At the HSE06 hybrid DFT level, a random substitutional alloy of Y<sub>0.667</sub>Sc<sub>5.333</sub>WO<sub>12</sub> in R-3 shows a conduction band edge near k = (0.33, 0.5, 0.05) relative to the VBM of 4.73 eV, a conduction band edge near k = (0.53, 0.27, 0.07) relative to the VBM of 4.74 eV, a gap from the valence-band maximum to the conduction-band edge at zone-boundary k = (0, 1, 0.5) of 4.78 eV and a conduction band edge near k = (0.47, −0.4, 0.17) relative to the VBM of 4.86 eV.
According to HSE06 hybrid DFT, a random substitutional alloy of GaSbAs (75.6% As) in F-43m has an energy separation between the VBM and the lowest conduction band at the L point of 1.45 eV.
According to HSE06 hybrid DFT, a random substitutional alloy of CuGa(Te<sub>0.75</sub>Se<sub>0.25</sub>)<sub>2</sub> in I-42d has a gap from the valence-band maximum to the conduction-band edge at zone-boundary k = (0.5, 0.5, 0) of 1.66 eV.
At the HSE06 hybrid DFT level, a random substitutional alloy of Mg<sub>0.5</sub>Zn<sub>0.5</sub>SiAs<sub>2</sub> in I-42d shows a conduction band edge near k = (0.07, 0, 1) relative to the VBM of 2.04 eV.